{"formula": "beta-gallium oxide", "case": "vacancy-sulfur pair (V_O–S_O), charge +1, spin 1/2, on the O site with 3 Ga at a mean 1.91 Å and the O site with 3 Ga at a mean 1.91 Å, about C1 symmetry, nucleus: Ga with 5 O at 1.93 to 2.09 Å and 1 S at 2.37 Å, 4.5 Å from the atom with the most spin", "xc": "PBEsol on HSE06 geometries", "remark": "this charge is never the stable one", "⁶⁹Ga quadrupole coupling constant [MHz]": 6.20, "atomic spin population (Voronoi partitioning) [electrons]": 0.017}
{"formula": "wurtzite GaN", "sg": "P63mc", "case": "Mg on Ga's site next to Mn on Ga's site, charge -1, spin 2, about Cs symmetry, nucleus: Ga with 4 N at 1.93 to 1.95 Å, 3.18 Å from the atom with the most spin, mean of 2 alike", "xc": "PBEsol on HSE06 geometries", "⁶⁹Ga quadrupole coupling constant [MHz]": -3.56, "atomic spin population (Voronoi partitioning) [electrons]": 0.013}